Calculations on amorphous SiO2/largely crystalline HfO2 with an oxide layer whose cations are 50% Ba and 50% Pa with r2SCAN (remark: a learned potential made the glass) yield a threshold shift of -0.665 V, an added thickness of 3.211 Å and an energy per cation from its crystalline oxide of -0.834 eV.
Calculations on Al(111) on Ta-ended TaN(0001) (tungsten carbide structure) with r²SCAN+rVV10 yield a spacing of 2.34 Å.